Computed values

formula; space group; case; functional; bulk modulus K [GPa]; measured
intermetallic ScZnGaIn; Pmmm, No. 47; -; DFT (PBEsol); 82; -
TaZr4Zn3; P4/mmm; -; DFT (PBEsol); 119; -
SbRuF6; R-3; -; DFT (PBEsol); 16; -
Yb2AgRu3Si4 (ytterbium silver ruthenium silicide); C222, No. 21; -; PET-OMat-S (machine-learned potential); 144; -
InGa3PSb3; P3m1, No. 156; -; DFT (PBEsol); 52; -
Ga4AlAs2Bi3; Imm2; -; DFT (PBEsol); 50; -
SrPbCu2Sb2; P-3m1; -; DFT (PBEsol); 58; -
Ti3V3C2N4; P3m1, No. 156; -; DFT (PBEsol); 311; -
Tb2MnCo3Si4 (terbium manganese cobalt silicide); C222, No. 21; -; PET-OMat-S (machine-learned potential); 141; -
LiBiTi2O6 (lithium bismuth titanium oxide); Pmm2, No. 25; -; DFT (PBEsol); 61; -
Pt2ZnAl; P4/mmm; -; SevenNet-0 (machine-learned potential); 176; -
intermetallic TaRuNiCu; Pmmm, No. 47; -; DFT (PBEsol); 246; -
SnSi3S4Te4; P1, No. 1; -; PET-OMAD-S+D3(BJ) (machine-learned potential); 20; -
hcp metallic lead; -; relaxed from C2/m; r2SCAN meta-GGA; 45; bulk modulus 46.63 GPa (hcp, high-pressure phase, extrapolated to zero pressure, diamond anvil XRD)
LiHfIrSi (lithium hafnium iridium silicide); F-43m, No. 216; -; PET-OMat-S (machine-learned potential); 163; -
MoPd6Al; P4/mmm; -; EAM (force field); 151; -